Computed values

When SnTi3N (Pm-3m, No. 221) (double counting: fixed, bands: r2scan, kelvin: 600) is calculated with r2SCAN+DMFT at 600 K with a fixed double counting, paramagnetic, the PM-state E_gap (DMFT) is 0.0 eV, the mass renormalisation factor within DMFT is 1.44 and the maximum single-axis long-lived local moment of the paramagnetic phase from DMFT is 0.41 Bohr magnetons.

When CoPr2C (Immm, No. 71) is calculated with r2SCAN+DMFT at 600 K with a fixed double counting, paramagnetic (remark: 4f levels left out; 4f moments left out), the PM-state E_gap (DMFT) is 0.0 eV, the mass renormalisation factor within DMFT is 1.19, the coefficient of the T-linear electronic heat capacity per formula unit in DMFT is 12.5 mJ/(mol K²), the instantaneous local moment from dynamical mean-field theory is 1.468 Bohr magnetons and the DMFT persistent local moment is 0.26 Bohr magnetons.

When Pt7Co5 (Cm, No. 8) is calculated with PBEsol+DMFT at 600 K with a fixed double counting, paramagnetic, the PM-state E_gap (DMFT) is 0.0 eV, the mass renormalisation factor within DMFT is 2.92, the coefficient of the T-linear electronic heat capacity per formula unit in DMFT is 241.6 mJ/(mol K²), the largest instantaneous local magnetic moment along one axis from DMFT is 1.86 Bohr magnetons and the maximum single-axis long-lived local moment of the paramagnetic phase from DMFT is 1.44 Bohr magnetons.

When CoMn3Si (P213, No. 198) is calculated with r2SCAN+DMFT at 600 K with a fixed double counting, paramagnetic, the PM-state E_gap (DMFT) is 0.0 eV, the largest instantaneous local magnetic moment along one axis from DMFT is 2.89 Bohr magnetons and the maximum single-axis long-lived local moment of the paramagnetic phase from DMFT is 2.30 Bohr magnetons.